B1 LaTe(110) slab, 9.0 Å film by PBEsol -> E_surf 0.82 J m⁻²
TiZrP2Cl2, nanosheet by HSEsol (remark: doubtful) -> ionization potential (IP) 7.02 eV
α-Al2S3, point defect Cl_S (site 2 of 3), 1 in 18 by PBE -> energy of substitution 1.31 eV
In4PAs2Sb [R3m, #160] by r2SCAN -> unit-cell parameter a 4.363 Å, cell length c 42.84 Å
InAg(100) slab [C2/m, #12], 12.0 Å film by PBE -> E_surf 0.43 J m⁻²
orthorhombic NiGe(010) slab, 3.4 Å film by LDA -> work function 5.07 eV
BiSb3Se3Te3 [P1, #1], neutral point defect Va_Te (site 3 of 3), 30-atom cell, from the pure elements by LAK (remark: doubtful: it includes the strain energy of another functional's geometry) -> E_form 0.78 eV
AgPt [P4/mmm] by PET-MAD-S 1.6 (machine-learned potential) -> average volume per atom 16.2 Å3/atom